Computed values

| Crystal | Symmetry | Theory | Shear modulus [GPa] | Young's modulus [GPa] | Poisson ratio | Density [g/cm³] | Hydrostatic bulk modulus [GPa] | Universal anisotropy index |
|---|---|---|---|---|---|---|---|---|
| Ca2PtAl3 | P63/mmc | r2SCAN | 57.7 | 140 | 0.21 | 5.00 | 81.2 | 0.04 |
| In2WO6 | P42/mnm | r2SCAN | 79.1 | 209 | 0.32 | 7.63 | 193 | 1.7 |
| Mg2Al2Se4S | P-3m1 | r2SCAN+rVV10 | 22.6 | 57.2 | 0.27 | 3.70 | 38.0 | 1.5 |
| RuRhGaSi | F-43m | r2SCAN | 82.4 | 222 | 0.35 | 9.66 | 242 | 0.65 |
| MgZr5P6 | C2/m | r2SCAN | 77.3 | 193 | 0.25 | 4.96 | 128 | 0.92 |
| MgNi4Al3 | R-3m | r2SCAN | 72.4 | 188 | 0.30 | 5.81 | 153 | 1.9 |
| ZrPd6Zn5 | Cmmm | r2SCAN | 52.3 | 141 | 0.35 | 9.95 | 158 | 0.95 |
| MnGaGe | P4/nmm | r2SCAN | 42.9 | 108 | 0.26 | 6.75 | 74.7 | 0.59 |